First-principles data

Al2As2ORb2 [C2/m]
functional: r²SCAN
mean electron mass: 0.36 electron masses

WMoO6, sheet
functional: LDA+SOC
mean electron mass: 0.58 electron masses